{"compound": "Hf2Sn", "system": "(001) film, about 14 Å thick, with Nb for the outermost Hf", "method": "TM", "vacuum work function [eV]": 3.7}
{"compound": "intermetallic Sr4Zn3Ga", "space_group": "Pmm2", "system": "Ga_i^0, supercell of 32 atoms", "method": "PBEsol", "DOS within ~0.4 eV of E_F [states/eV per atom]": 0.800}
{"compound": "intermetallic RuCo5Cu2", "space_group": "P-6m2", "method": "SOGGA", "DOS within ~0.4 eV of E_F [states/eV per atom]": 1.011, "spin polarization near the Fermi level [%]": -36.36, "maximum spin magnetic moment on a single atom [μB]": 1.594}
{"compound": "RbKMgH4", "space_group": "I4mm", "system": "(100) surface, 10.1 Å film", "method": "PBEsol+D3(BJ)", "calculated minimum direct band gap [eV]": 2.479}
{"compound": "YAB (YAl3B4O12)", "space_group": "R32", "system": "Zn_Al, 1 in every 6 substituted", "method": "r2SCAN+rVV10", "total spin moment per cell [μB]": 1, "maximum spin magnetic moment on a single atom [μB]": 0.132}
{"compound": "strontium vanadium oxide SrV2O5", "space_group": "P21/m", "method": "HSE06", "calculated HOMO-LUMO gap [eV]": 3.348, "maximum spin magnetic moment on a single atom [μB]": 0.774}
{"compound": "cesium rubidium cadmium phosphide CsRbCd2P2", "space_group": "P-3m1", "system": "(11-20) surface, 8.8 Å thick", "method": "mBEEF", "ionization potential [eV]": 3.7}
{"compound": "Mn6IrCo", "space_group": "P-6m2", "system": "Zn substituting for Co, 1 in 6", "method": "r2SCAN+rVV10", "DOS within ~0.4 eV of E_F [states/eV per atom]": 1.006}
{"compound": "plutonium silicide PuSi2", "space_group": "P6/mmm", "system": "v_Si^0, supercell of 36 atoms", "method": "r2SCAN", "remark": "not the ground state; doubtful", "total spin moment per cell [μB]": 62.43}
{"compound": "intermetallic TiTaCr4", "space_group": "F-43m", "system": "Zr_Ti, 1 in every 4 substituted", "method": "r2SCAN", "DOS within ~0.4 eV of E_F [states/eV per atom]": 0.667}
{"compound": "rubidium scandium gallium fluoride RbScGaF7", "space_group": "Amm2", "method": "PBEsol", "average ε_∞": 2.483, "static refractive index n(0) averaged over directions": 1.576}
{"compound": "intermetallic Mg4LaGa3", "space_group": "P4/mmm", "system": "v_Ga^0 (8-fold site), supercell of 32 atoms", "method": "r2SCAN", "DOS within ~0.4 eV of E_F [states/eV per atom]": 0.344}
{"compound": "nickel molybdenum oxide NiMoO4", "space_group": "Cmcm", "system": "(110) surface, 14.1 Å thick", "method": "r2SCAN", "maximum spin magnetic moment on a single atom [μB]": 1.711}
{"compound": "intermetallic V2Al3(001) slab", "space_group": "P4132", "system": "10.0 Å thick", "method": "HSE06", "calculated E_g [eV]": 0.0}
{"compound": "Ba2AuP", "space_group": "R3m", "system": "(11-20) surface, 11.4 Å film", "method": "r2SCAN", "ionization potential [eV]": 2.9}
{"compound": "intermetallic Zr4Ru", "space_group": "I4/m", "method": "N12", "DOS within ~0.4 eV of E_F [states/eV per atom]": 1.133}
{"compound": "La2ZnPtO6", "space_group": "R-3", "system": "(11-20) surface, 8.5 Å film", "method": "HISS+SOC", "calculated minimum direct band gap [eV]": 2.969}
{"compound": "intermetallic CoPt6In", "space_group": "Pmmm", "system": "Ru_Co, 1 in every 4 substituted", "method": "PET-OMat-S (machine-learned potential)", "substitution energy [eV]": 0.5}
{"compound": "barium lanthanum titanium oxide BaLaTi2O5", "space_group": "P4/mmm", "system": "Ca_Ba, 1 in every 4 substituted", "method": "HSE06", "substitution energy [eV]": 0.4}
{"compound": "intermetallic Sr2AgGa", "space_group": "P4/mmm", "method": "PET-OMat-S (machine-learned potential)", "lowest Γ-point phonon frequency excluding acoustic modes (imaginary reported as negative) [1/cm]": 74.40}
{"compound": "lithium calcium silver arsenide Li2CaAg2As2", "space_group": "R-3m", "system": "(10-11) surface, 3.7 Å thick", "method": "PBEsol", "surface energy per unit area [J m⁻²]": 1.1}
{"compound": "MnTeMoO6", "space_group": "P21212", "system": "sheet, 2 layers", "method": "r2SCAN+rVV10", "remark": "not the ground state", "cleavage energy E_cl [J m⁻²]": 0.6}
{"compound": "Pb2GeBr6", "space_group": "P-31m", "system": "free-standing 2D crystal, 1L", "method": "HSE06", "average electron effective mass [m0]": 0.32}
{"compound": "BaNiZnAs2", "space_group": "I-4m2", "system": "(100) surface, 8.2 Å film", "method": "r2SCAN", "surface energy per unit area [J m⁻²]": 0.7}
{"compound": "CaAuSb", "space_group": "P63mc", "system": "(10-10) surface, 8.1 Å film", "method": "r2SCAN", "ionization potential [eV]": 4.3}
{"compound": "sodium cadmium indium sulfide NaCd2InS4", "space_group": "I-42m", "system": "(100) surface, 15.1 Å thick", "method": "r2SCAN", "surface energy per unit area [J m⁻²]": 0.6}
{"compound": "V3Mo5", "space_group": "P4/mmm", "system": "W substituting for V (site 1 of 2), 1 in 12", "method": "PBEsol", "substitution energy [eV]": 0.2}
{"compound": "ZnCd4S2Te3", "space_group": "Cm", "method": "HSE06", "volume [Å3/atom]": 30}
{"compound": "intermetallic Nb4Pt5Sn5", "space_group": "I-4", "system": "v_Pt^0 (8-fold site), supercell of 28 atoms", "method": "r2SCAN", "average displacement of first-nearest-neighbor atoms away from the defect site [angstrom]": -0.118, "maximum host-atom displacement [angstrom]": 0.148}
{"compound": "gadolinium manganese iron silicide Gd4MnFe3Si4", "space_group": "I-42m", "method": "PBEsol+SOC", "net magnetization [μ_B/atom]": 2.5}
{"compound": "VPt3S2Se6", "system": "free-standing 2D crystal", "method": "r2SCAN+D3(BJ)", "ionization potential [eV]": 5.5}
{"compound": "TaO2I", "space_group": "Cmcm", "system": "free-standing 2D crystal, 1L", "method": "r2SCAN+D3(BJ)", "hole eff. mass (directional harmonic avg.) [m0]": 0.622}